At the PBEsol ΔSCF on r²SCAN+rVV10 geometries level, a surface Ru atom (bonded to 9 Ru, and to S of the adsorbate; level with the adsorbate-free surface's top heavy atom; one of 3 alike) beside reacted COS (split into CO (on Ru) and S (on Ru)) on bare Ru(0001) slab (at a coverage of 0.99/nm²) (remark: its lab check passed, but had no case like this; other products may be lower) shows a binding energy of the Ru 3d5/2 photoemission line (zero at the Fermi level, calibrated using one measured line) of 279.76 eV and a Ru 3d5/2 CLS relative to the substrate component of -0.24 eV.